Calculated properties

## clean ruthenium (0001) versus OH-terminated amorphous HfO$_{2}$ (6.7 OH/nm²), initial uptake of tetrakis(dimethylamido)hafnium after the inhibitor benzaldehyde (100 Pa; a layer with a one-molecule gap in each cell wherever it stays), precursor partial pressure 10 Pa
transition-state theory on r2SCAN+rVV10 (no better than guessing on published processes) results
remark: this method missed its lab check on sticking probabilities; first steps on ideal surfaces, not a film's selectivity; one patch of a glass that a learned potential made; this approach missed its lab check on selectivity; uptake on Ru(0001) is rough
log10 of the uptake rate on Ru(0001) over that on HfO2 (150 °C): -0.1